First-principles data

Task: estimate the DFT-r2SCAN result for Ti0.67Nb0.18Si0.15O2.09 glass (remark: a learned potential made the glass).
Answer: low-frequency dielectric constant 22.5

Q: What does DFT-r2SCAN give for Nb0.58Ti0.27Ga0.15O2.215 glass (remark: a learned potential made the glass)?
A: The low-frequency dielectric constant is 22.4.

Q: What does DFT-r2SCAN give for amorphous Hf52Zr29Al19 oxide (remark: a learned potential made the glass)?
A: The low-frequency dielectric constant is 19.7.

Task: estimate the DFT-r2SCAN result for Sn0.62Si0.29In0.09O1.955 glass (remark: a learned potential made the glass).
Answer: low-frequency dielectric constant 11.8

Task: estimate the DFT-r2SCAN result for As14Se73Te13 glass (remark: a learned potential made the glass).
Answer: low-frequency dielectric constant 12.5

Q: What does DFT-r2SCAN give for Ge32Sb27Se41 glass (remark: a learned potential made the glass)?
A: The low-frequency dielectric constant is 24.9.

Task: estimate the DFT-r2SCAN result for As19Ge27Te54 glass (remark: a learned potential made the glass).
Answer: low-frequency dielectric constant 22.4

Q: What does DFT-r2SCAN give for amorphous Si37Ge33Te30 (remark: a learned potential made the glass)?
A: The low-frequency dielectric constant is 16.5.

Task: estimate the DFT-r2SCAN result for Si0.35P0.3Zr0.19B0.16O2.07 glass (remark: a learned potential made the glass).
Answer: low-frequency dielectric constant 6.04

Q: What does DFT-r2SCAN give for amorphous 70.1SiO2-29.9B2O3 (mol%) (remark: a learned potential made the glass)?
A: The low-frequency dielectric constant is 3.60.

Q: What does DFT-r2SCAN give for amorphous Zr53La47 oxide (remark: a learned potential made the glass)?
A: The low-frequency dielectric constant is 24.7.

Q: What does DFT-r2SCAN give for B0.61Mg0.39O1.305 glass (remark: a learned potential made the glass)?
A: The low-frequency dielectric constant is 6.14.